With HISS, we obtain for a Ga dangling bond (backed by three N) near the interface of HfO2 on GaN(0001) (0.7 Å into the GaN from interface 1, the Ga face, (0001), of GaN against HfO2, total charge 0, reaction: Ga• + H2O → Ga-OH + H) (remark: one path at one site in one model; the end was held apart, and is no minimum; the released atom ends up bonded, not free; not checked against measurements) an EFS relative to neutral DB + H2O(g) of 0.43 eV.

With HSE06 on r2SCAN geometries, we obtain for an In atom (neighbours O at 2.17, 2.17, 2.17, 2.21, 2.22 and 2.35 Å; nearest metal Zn at 2.94 Å; 4.78 Å from the defect) at an O vacancy holding one H (charge 0; as H on metal; the missing O was bonded to 1 In, 1 Ga and 2 Zn; nearest metals Zn at 1.8 Å, Ga at 1.9 Å, Zn at 2.1 Å, In at 2.6 Å and Zn at 3.3 Å) in In-Ga-Zn oxide (amorphous, 4:2:3 metal atomic ratio) (remark: not checked against measurements; a learned potential made the glass; it may ionize in a larger cell; this method's Ga and In couplings were 30 to 70% too small in two measured radicals; the isotropic part lacks core polarization; this form is never the stable one in HSE06) a ¹¹⁵In isotropic hyperfine coupling constant of 213 MHz, a principal value of A(¹¹⁵In) with the smallest magnitude of 211 MHz, a principal hyperfine parameter Aii of ¹¹⁵In (second largest in magnitude) of 211 MHz and a ¹¹⁵In A-tensor principal value (largest by absolute value) of 219 MHz.

With rev-vdW-DF2, we obtain for gaseous Ta2(C3H9NSi)2(NMe2)6 (C3H9NSi has SMILES C[Si](C)(C)[N-2]) (from the crystal with space group P-1, 6 formula units per primitive cell) a dipole moment of 0.99 D, a mean Ta–N bond distance of 2.041 angstrom and a mean bridged Ta-Ta distance of 3.164 angstrom.

Calculations on a 3-atom Mn cluster on Ti(0001) with GGA-PBEsol (remark: the slab's magnetism may be an artefact; the same calculation in r2SCAN+rVV10 missed its lab check; reactions weren't searched for, so a lower one may exist) yield an energy difference E(surface bonds broken) − E(lowest intact form) of -0.25 eV.

Calculations on 2H-MoTe2 (P63/mmc) substitutionally doped with niobium to 2.6×10²⁰ cm⁻³ (2% of the molybdenum sites) (bulk layered crystal, periodic array of neutral dopants, at the undoped r2SCAN+rVV10 lattice, no spin-orbit coupling) with TASK on r2SCAN+rVV10 geometries (remark: the same calculation in HSE06 missed its lab check) yield a calculated Δ(EC − EV) on doping for the host-like band edges of -0.021 eV.

Calculations on an In atom (bonded to 5 O; 3.31 Å from the defect) at an O vacancy with one H 2.6 Å away (charge -1; as H on metal; the missing O was bonded to 3 In and 1 Zn; the metals nearest to the vacant site are Ga at 1.7 Å, In at 1.7 Å, In at 2.5 Å, In at 2.9 Å and Zn at 3.2 Å) in In-Ga-Zn oxide (amorphous, 4:1:1 metal atomic ratio) with r²SCAN (remark: not checked against measurements; a learned potential made the glass; metals trap two of the electrons, and in HSE06 such forms are almost never as stable as charge +1; without the cell's charged background, about 0.2 eV higher per unit of positive charge; with the core hole its sign may differ) yield an initial-state In 1s core-level shift (CLS) from the mean In binding energy in the defect-free film of -0.39 eV and a ΔEB(In 1s, initial state) with respect to the same site in the defect-free cell of -0.05 eV.

With detailed balance with unit sticking on optB88-vdW//rev-vdW-DF2, we obtain for Mo(PF3)6 on Mo(110) (remark: the same calculation in rev-vdW-DF2 missed its lab check on binding energies) a log10 k_des (s⁻¹) at 200 °C of 11.5, a log10 k_des (s⁻¹) at 300 °C of 12.5 and a log10 k_des (s⁻¹) at 400 °C of 13.2.

With ωB97X-D3(BJ), we obtain for the reactant complex (RC) for the insertion reaction W(CH3)6 + SiH2 → W(SiH2CH3)(CH3)5 in the gas phase (singlet) a S − ΣS(free reactants) at 298 K, 1 bar of -133.0 J/(mol K), an internuclear distance R(H–Si) of the additional bond between the two reactant fragments of 1.97 angstrom, a Mayer bond order of the additional H–Si bond between the two reactants of 0.17 and a total Hirshfeld charge of the reactant 1 fragment of 0.19 e.

With r2SCAN+rVV10//rev-vdW-DF2, we obtain for CH2CHC* → CHCHC* + H* on θ-CuAl2(101) (Al/Cu-terminated) (remark: the same calculation in rev-vdW-DF2 missed its lab check; the surface itself rearranges) a reaction barrier measured from the adsorbed reactant of 1.23 eV.

With ωB97M-V/SMD//B3LYP-D4, we obtain for HF2⁻-mediated Si–N bond scission in the SiCN model cluster SiF3-N(CH3)SiH3 in water (3 further explicit waters, etchant at 1 mol/L, an alternative to the lowest path found, associative path) (remark: this method missed its lab check; ωB97M-V's Si-N barriers are far below those from measured etch rates) a Gibbs energy of activation at 25 °C taken as the largest increase from the reactants or any preceding minimum of 39.8 kJ mol⁻¹.

Calculations on Al(C2H5)F on the Al-terminated (110) surface of D0₂₃ ZrAl3 with rev-vdW-DF2 (remark: this method missed its lab check) yield a formation energy relative to Al(s), CH4(g), HF(g) and H2(g) of -1.19 eV.

With RPBE//rev-vdW-DF2, we obtain for the reaction CH2NH2* → CH2* + NH2* on Ni/Si-terminated NiSi(010) (axes b < a < c) a reaction barrier measured from the adsorbed reactant of 1.20 eV.

With GGA-PBEsol, we obtain for the band of the rock of CH3 bonded to Si (mixed with the antisymmetric Si-C stretch of CH3 bonded to Si; the 2nd highest in wavenumber of 3 such; 2 modes per cell) at the reacting site before the step O-SiMe3* + SiH2(NEt2)2 → O-SiH2(NEt2)* + SiMe3(NEt2) (earlier: SiMe3(NMe2) binds at O-H and loses NMe2 as HNMe2) on α-cristobalite SiO2(101) with 4.9 single silanols per nm² (1.6 nm² cell) (remark: not checked against measurements) an IR intensity per cell with the field normal to the surface of 0.1 km/mol.

With ωB97M-V/C-PCM//B3LYP-D4 with no outer waters and a literature proton hydration energy, we obtain for H⁺ release from [CeCl2(H2O)6]²⁺ yielding [CeCl2(OH)(H2O)4]⁺ + H2O in water (remark: the same calculation in ωB97M-V/SMD missed its lab check) a −log₁₀ Ka (T = 25 °C) of -12.9.

With GGA-PBEsol, we obtain for the band of the Si-H stretch of SiH bonded to Ge and two Si (one mode per cell) beside the reacting site before the step SiH2Cl2(g) → SiHCl2* + H* (at two bonded surface atoms (bare Ge and bare Ge)) on otherwise H-covered Si(110) (1.3 nm² cell) (remark: not checked against measurements) an IR intensity per cell with the field normal to the surface of 6.7 km/mol.

Calculations on substitutional Cl on the O site in amorphous Ga-Zn-O (Ga:Zn = 5:1) (at an O site originally bonded to Ga at 1.79 Å, Ga at 1.88 Å, Ga at 1.91 Å) with HSE06 (relaxed in HSE06) (remark: a learned potential made the glass; not checked against measurements; one site in one model) yield an O-vacancy filling reaction energy vs. ½Cl2 (q_empty = 0, q_filled = +1, EF at CBM, favorable below zero) of 0.36 eV.